Calculated properties

r2SCAN gives sulfur grain boundary diffusion in fcc rhodium at the Σ9 (114)[11̄0] symmetric tilt GB (remark: this method missed its lab check) an energy of the substitutional S above the most stable state of S there of 0.00 eV, an energy of the pair of substitutional S and a vacancy on Rh sites above the most stable state of S there of 0.74 eV and an energy of the S interstitial or interstitialcy above the most stable state of S there of 0.04 eV.
r2SCAN gives S diffusion along the coincidence interface of Mo(001) with TiN(001) (matched at 8:9 surface cells, rotated by 45°, TiN strained by -0.7% and -0.7%) (remark: this method missed its lab check; an idealized interface) an energy of the substitutional S above the most stable state of S there of 0.00 eV, an energy of the pair of substitutional S and a vacancy on Mo sites above the most stable state of S there of 0.18 eV and an energy of the S interstitial or interstitialcy above the most stable state of S there of 0.57 eV.
RPBE predicts that S diffusion along the Ir(111)/Ti-terminated TiN(111) coincidence interface (surface cell ratio 16:13, misorientation 13.9°, ε1 = 0.8% and ε2 = 0.8% in TiN) (remark: the same calculation in r2SCAN missed its lab check; an idealized interface) has an energy of the substitutional S above the most stable state of S there of 0.20 eV, an energy of the pair of substitutional S and a vacancy on Ir sites above the most stable state of S there of 0.00 eV and an energy of the S interstitial or interstitialcy above the most stable state of S there of 0.93 eV.